Ba3O2 (space group No. 109) by PBEsol → mean atomic volume 35.6 Å³/atom
Pb2Pd6Sc (space group No. 189) by PBEsol → mean atomic volume 17.2 Å³/atom
ordered In0.6Ga0.4Sb (space group No. 119) by MACE-MPA-0 (machine-learned potential) → mean atomic volume 33.5 Å³/atom
Mo3Ta2 (space group No. 123) by r²SCAN → mean atomic volume 16.4 Å³/atom
rock-salt AlP (space group Fm-3m) by GFN1-xTB (tight binding) → mean atomic volume 17.3 Å³/atom
Ba3Ga3Mn3PdPt2 (space group No. 8) by SevenNet-l3i5 (machine-learned potential) → mean atomic volume 25.4 Å³/atom
As2FeHf6 (space group No. 189) by PBEsol → mean atomic volume 18.2 Å³/atom
Ga2GeS (space group No. 122) by HSE06 → mean atomic volume 22.3 Å³/atom